Calculations on the reaction Cu(dmap)2* → Cu(dmap)* + dmap* on Al/Cu-terminated θ-CuAl2(101) (dmap: 1-dimethylamino-2-propoxide) with rev-vdW-DF2 (remark: it probably has a faster way to split) yield a d(Cu–N) at the transition state for the bond being cleaved of 2.89 Å, an absolute value of the transition-state imaginary frequency, frozen slab of 37 cm-1, a total net Bader charge of the adsorbed species in the TS geometry of -1.42 e and a ZPVE correction to the forward barrier height of -0.01 eV.